| compound | system | method | remark | Fermi-referenced Mo 3d5/2 XPS binding energy calibrated to a single measured peak [eV] | E_B(Mo 3d5/2) − E_B(substrate Mo 3d5/2) [eV] |
|---|---|---|---|---|---|
| bare (110)-oriented molybdenum surface | surface Mo atom (bonded to 10 Mo, and to O and Si of the adsorbate; 0.2 Å above the adsorbate-free surface's top heavy atom) beside reacted Si(nPr)(OMe)3 (split into C5H13O2Si (on Mo) and CH3O (on Mo)), coverage 0.65 per nm² | RPBE ΔSCF on r²SCAN+rVV10 geometries | its lab check passed, but had no case like this; other products may be lower | 227.82 | -0.07 |